First-principles data

hybrid DFT (HSE06) run on zinc-blende GaAs in F-43m, Si on As's site next to Si on As's site, charge -1, spin 1/2, about C2v symmetry, nucleus: Ga with 1 Si at 2.41 Å and 3 As at 2.46 to 2.49 Å, 2.41 Å from the atom with the most spin, mean of 2 alike (remark: probably depends on the cell's size; the isotropic part lacks core polarization) finished: smallest-magnitude principal value of the ⁶⁹Ga hyperfine tensor = 36.5 MHz, ⁶⁹Ga A-tensor eigenvalue of intermediate magnitude = 38.7 MHz, largest-magnitude principal value of the ⁶⁹Ga hyperfine tensor = 85.0 MHz
DFT (r2SCAN) run on AlAs (F-43m) with C on 6.25% of the As sites (1.4×10²¹ cm⁻³), periodic array of neutral dopants, at the undoped r2SCAN lattice, site symmetry -43m (remark: not checked against measurements) finished: average bond length around C = 2.025 Å, displacement of the C atom from its ideal lattice site = 0.00 Å, average bond length of the replaced host atom before doping = 2.459 Å
DD-PBE0 on HSE06 geometries run on monoclinic IGZO (InGaZnO4) in P2/m, W–F complex (W_In–F_i), Ga and Zn ordered in rows, charge +1, spin 1/2, on the In site with 6 O at a mean 2.19 Å, about Cs symmetry, nucleus: Zn with 4 O at 1.96 to 2.05 Å, 3.52 Å from the atom with the most spin, mean of 2 alike (remark: sensitive to the k-mesh) finished: zinc-67 nuclear quadrupole coupling constant (NQCC) = 11.1 MHz, atomic spin population (Voronoi partitioning) = 0.001 electrons
r²SCAN molecular dynamics run on clean Cu(111), one impact of a neutral 25 eV Kr atom, incident along the normal, on a line that passes 0.71 Å from Cu at the top and 1.90 Å from Cu at the top, slab at 0 K, at the moment of the greatest force on the projectile (remark: one trajectory, not a mean) finished: projectile force F_proj = 38.2 eV/Å, projectile–nearest Cu distance = 1.61 Å, depth of the projectile relative to the highest host atom (positive below, negative above) = -1.22 Å, kinetic energy E_kin of the bombarding particle = 9.23 eV
hybrid DFT (HSE06) run on bromellite (beryllium oxide), substitutional F on the O site, net spin 1 μB at charge 0 and 0 μB at charge -1 (remark: one charge is never the lowest (negative U); such barriers missed their lab check, and real ones can be far lower) finished: classical electron-capture energy barrier from the crossing of the configuration-coordinate curves, initial charge 0 = 0.00 eV, nonradiative electron capture barrier in the Marcus approximation, charge state 0 before capture = 0.00 eV
DFT (r2SCAN) run on In-Ga-Zn oxide (amorphous, 1:3:2 metal atomic ratio), In atom (neighbours O at 2.10, 2.19, 2.20 and 2.51 Å; nearest metal Zn at 2.97 Å; 2.39 Å from the defect) with the most spin in its sphere at an O vacancy holding one H (charge 0; as H on metal; the missing O was bonded to 1 In and 2 Ga; nearest metals Ga at 1.8 Å, Ga at 2.0 Å, In at 2.4 Å, Zn at 3.3 Å and In at 3.6 Å) (remark: a learned potential made the glass; this form is never the stable one in HSE06) finished: s-orbital spin population in the atom's PAW sphere = 0.198 electrons, p-orbital spin population in the atom's PAW sphere = 0.076 electrons, d-projected spin population within the atomic PAW sphere = 0.005 electrons
rev-vdW-DF2 run on reaction MoH2(EtCp)2* → MoH2(cyclo[C(CH2CH2)CHCHCHCH])(EtCp)* + H* on Mo(110) precovered with 9.1 NH per nm², 1.75 nm² cell (remark: this method missed its lab check on clean surfaces' barriers; the layer has a lower arrangement that the search missed; the program warned about an electronic state; the layer rearranges into a higher form than its reference, and a lower one may exist) finished: transition-state level on the energy profile, with the gas-phase reactant as zero = -1.26 eV, transition-state energy relative to that on the clean surface, both referenced to the gas phase = 2.81 eV
DFT (r2SCAN) run on Cu diffusion along the coincidence interface of Rh(111) with O-terminated α-quartz SiO2(0001), matched at 13:4 surface cells, rotated by 13.9°, SiO2 strained by -1.5% and -1.5% (remark: this method missed its lab check; an idealized interface) finished: total activation energy for diffusion along [-101] = 1.40 eV, total activation energy for diffusion along [1-21] = 1.40 eV, activation energy in the easiest direction minus the bulk value = -2.04 eV, difference between grain-boundary and bulk activation energies plus segregation energy (lowest-barrier direction) = -2.58 eV
PBEsol on r²SCAN geometries run on orthorhombic zirconium disilicide (ZrSi2) in Cmcm, vacancy-assisted K migration, on Si's site, paired with a vacancy of Si, axes c < a < b (remark: not checked against measurements) finished: impurity–vacancy binding energy (positive if attractive) = 1.06 eV
DFT (r2SCAN) run on In-Ga-Zn oxide (amorphous, 4:1:1 metal atomic ratio), O atom (bonded to 3 In at 2.00 to 2.15 Å), defect-free, quenched sample 6 (remark: such values missed their lab check; a learned potential made the glass) finished: C_Q (e²qQ/h) of ¹⁷O = 5.65 MHz, asymmetry parameter η of the electric field gradient tensor = 0.30
DD-PBE0 on HSE06 geometries run on cubic yttria, substitutional Ni on the Y site, charge -2, spin 1/2, on the Y site with 6 O at a mean 2.28 Å, about C1 symmetry, nucleus: O with 3 Y at 2.16 to 2.22 Å, 2.95 Å from the atom with the most spin finished: isotropic part of the ¹⁷O hyperfine tensor = -4.55 MHz, A_dip(¹⁷O) (A∥ = A_iso + 2A_dip) = -1.96 MHz, e²qQ/h for ¹⁷O = -0.89 MHz, atomic spin population (Voronoi partitioning) = 0.010 electrons
DD-RSH-CAM run on GaAl7N8 in Cm, interstitial Pt, an ordered alloy (remark: a further charge may be stable; a lower state may be missing; this method missed its lab check) finished: highest stable charge state = 4 e, minimum stable charge state = -2 e